Simulation summary

Calculations on Ge_{Al} (next to 8 Al and 4 Cu) in CuAl7 (Cm) (on 1 of 42 sublattice sites) with DFT (LDA) (remark: doubtful: it includes the strain energy of another functional's geometry) yield a ΔE_sub of 0.4 eV. Calculations on Se substituting for Sb in Sr3BSbO3 (P63/mmc) (1 in 6) with DFT (PBEsol) yield a ΔE_sub of -0.2 eV. Calculations on Ir_{Co} in TiCo4Pt (F-43m) (on 1 of 16 sublattice sites) with BLYP (remark: doubtful: it includes the strain energy of another functional's geometry) yield a ΔE_sub of 0.1 eV. With rMS-RPBEl, we obtain for Cd_{Hg} in ordered Mg0.5Hg0.5SiP2 (I-4) (on 1 of 5 sublattice sites) (remark: doubtful: it includes the strain energy of another functional's geometry) a ΔE_sub of -0.5 eV. With DFT (PBEsol), we obtain for Hf substituting for Nb (8-fold site) in TaNb6Ru7 (P-1) (1 in 12) a ΔE_sub of -0.9 eV. With PET-OMAD-S (machine-learned potential), we obtain for Li_{Ge} (site 2 of 2) in ScGe2BiSe5 (P3m1) (on 1 of 8 sublattice sites) (remark: doubtful: it includes the strain energy of another functional's geometry) a ΔE_sub of -1.2 eV. Calculations on Cl_{S} (site 5 of 6) in W2MoS6 (P1) (on 1 of 24 sublattice sites) with MACE-MPA-0 (machine-learned potential) (remark: doubtful: it includes the strain energy of another functional's geometry) yield a ΔE_sub of 0.5 eV. With rVV10, we obtain for Rh_{Zr} in ordered Zr0.5Ti0.5Se2 (P2/m) (on 1 of 4 sublattice sites) a ΔE_sub of 3.0 eV. With hybrid DFT (HSE06), we obtain for Mo_{Nb} (site 4 of 4) in Ta2Nb4C3 (Cm) (on 1 of 12 sublattice sites) a ΔE_sub of 0.8 eV. Calculations on Re_{Pd} in Pd (Fm-3m) (on 1 of 27 sublattice sites) with DFT (LDA) (remark: doubtful: it includes the strain energy of another functional's geometry) yield a ΔE_sub of -0.3 eV. With DFT (r2SCAN), we obtain for Mn_{Ti} in Ti2PtNiCu2Al2 (P-4m2) (on 1 of 8 sublattice sites) a ΔE_sub of 0.9 eV. Calculations on Cd_{Sb} (site 1 of 2) in hexagonal GeSb4Te7 (P-3m1) (on 1 of 16 sublattice sites) with r2SCAN+SOC (remark: doubtful: it includes the strain energy of another functional's geometry) yield a ΔE_sub of -0.5 eV. With DFT (LDA), we obtain for Ge_{Si} in SrCu2SiS4 (I-42m) (on 1 of 4 sublattice sites) (remark: doubtful: it includes the strain energy of another functional's geometry) a ΔE_sub of 1.1 eV. With DFT (PBEsol), we obtain for Lu_{Y} in Mg3Y3CuSi2 (P-62m) (on 1 of 9 sublattice sites) a ΔE_sub of 0.2 eV. Calculations on Ge_{B} in In4GaBAs6 (P1) (on 1 of 4 sublattice sites) with DFT (PBEsol) (remark: doubtful) yield a ΔE_sub of -1.6 eV. Calculations on I substituting for Te (site 3 of 3) in SiTe (P-3m1) (1 in 24) with rVV10 yield a ΔE_sub of 0.1 eV. With DFT (PBEsol), we obtain for Bi_{Sn} (site 1 of 3) in LaPtSn2 (P21/m) (on 1 of 16 sublattice sites) a ΔE_sub of 0.5 eV. With PET-OMat-S (machine-learned potential), we obtain for boron substituting for copper in chalcopyrite copper thiogallate (sublattice concentration 1/8) a ΔE_sub of 3.2 eV. With DFT (PBEsol), we obtain for In substituting for Y in double perovskite Ba2YSbO6 (Fm-3m) (1 in 4) a ΔE_sub of 5.4 eV. With r2SCAN+rVV10+SOC, we obtain for Pb substituting for Si in YCuSi (P4/nmm) (1 in 8) a ΔE_sub of 0.8 eV. Calculations on Hg_{In} in Ti6MnIn2 (P-62m) (on 1 of 6 sublattice sites) with DFT (PBEsol) yield a ΔE_sub of 0.3 eV. With hybrid DFT (HSE06), we obtain for Sr_{In} in cubic InAs (F-43m) (on 1 of 16 sublattice sites) (remark: doubtful: it includes the strain energy of another functional's geometry) a ΔE_sub of 0.5 eV. Calculations on Al_{Sn} (site 3 of 3) in Sn5BiSe6 (C2/m) (on 1 of 20 sublattice sites) with r2SCAN+rVV10 (remark: doubtful: it includes the strain energy of another functional's geometry) yield a ΔE_sub of -0.1 eV. With r2SCAN+D3(BJ)-ATM, we obtain for Cd_{Bi} (site 2 of 2) in LaScBi2O6 (R3) (on 1 of 6 sublattice sites) a ΔE_sub of 1.0 eV. Calculations on Ni substituting for Si in HfWSi (Pnma) (1 in 8) with hybrid DFT (HSE06) yield a ΔE_sub of 1.5 eV. Calculations on C_{N} in antiperovskite Co4N (on 1 of 8 sublattice sites) with DFT (PBEsol) yield a ΔE_sub of 0.8 eV. Calculations on W_{Sc} (12-fold site) in Sc5Pd4Si6 (C2/m) (on 1 of 10 sublattice sites) with DFT (PBEsol) yield a ΔE_sub of 2.8 eV. With PET-OMat-S (machine-learned potential), we obtain for Sc_{Hf} in HfNbZn2 (P4/mmm) (on 1 of 8 sublattice sites) a ΔE_sub of 0.0 eV. Calculations on Ca substituting for Sr in SrAgP (P63/mmc) (1 in 18) with hybrid DFT (HSE06) yield a ΔE_sub of 0.2 eV. With r2SCAN+SOC, we obtain for Al_{Ge} in Zr5SnGe2 (Fmmm) (on 1 of 8 sublattice sites) a ΔE_sub of 1.1 eV. With hybrid DFT (HSE06), we obtain for Ge_{Al} (5-fold site) in BaZnAl3 (I4mm) (on 1 of 15 sublattice sites) a ΔE_sub of -0.5 eV. Calculations on Nb_{Ta} in Ti2TaSi6 (C222) (on 1 of 4 sublattice sites) with SevenNet-l3i5 (machine-learned potential) yield a ΔE_sub of -0.3 eV.